## bare (0001) face of cobalt, reaction Ru(PhEt)(Et-chd) → Ru(Et-chd)* + PhEt* (Ru(PhEt)(Et-chd) = (1-ethyl-1,4-cyclohexadiene)(ethylbenzene)ruthenium), 10 Pa gas pressure, 1.47 nm² cell
transition-state theory on r2SCAN+rVV10 results
remark: this method missed its lab check on sticking probabilities; from a constrained structure, not a true saddle; with estimated vibrations
log10 of the rate constant of the reverse reaction in s⁻¹ at 250 °C: 4.0
lg of the reactive collision probability at the surface at 250 °C: 0.0

## Cu2O(100) with 5.6 bridging OH per nm² (a model of copper's native oxide), carrying the product of O-H* + CoCp2 → O-Co(C5H5)* + CpH, reaction Co(C5H5)* + H2 → CoH(C5H5)* + H* (with that H on an atom that held the fragment), 1.43 nm² cell, gas at 10 Pa
transition-state theory on rev-vdW-DF2//r2SCAN+rVV10 results
remark: not checked against measurements; a spin crossing wasn't calculated; the precursor's own reaction is doubtful
log10 of the rate constant of the reverse reaction in s⁻¹ at 250 °C: 1.6

## wurtzite CoO(0001) with 5.7 bridging OH per nm² (a model of native cobalt oxide), reaction O-H* + SiMe2(NMe2)2 → O-SiMe2(NMe2)* + HNMe2 (SiMe2(NMe2)2 = bis(dimethylamino)dimethylsilane), 10 Pa gas pressure, 1.40 nm² cell
transition-state theory on rev-vdW-DF2//r2SCAN+rVV10 results
remark: this method missed its lab check on sticking probabilities; a lower path may exist; this method nearly closes the oxide's gap; with estimated vibrations
log10 of the rate constant of the reverse reaction in s⁻¹ at 250 °C: -1.4
lg of the reactive collision probability at the surface at 250 °C: -8.9

## bare W(110), reaction Ru(acac)3 → C15H20O6Ru* + H* (by C-H scission; Ru(acac)3 = tris(acetylacetonato)ruthenium), 1.48 nm² cell, gas at 10 Pa
transition-state theory on rev-vdW-DF2//r2SCAN+rVV10 results
remark: this method missed its lab check on sticking probabilities; a lower path may exist; crowded by its periodic images
log10 of the rate constant of the reverse reaction in s⁻¹ at 250 °C: 3.5
lg of the reactive collision probability at the surface at 250 °C: 0.0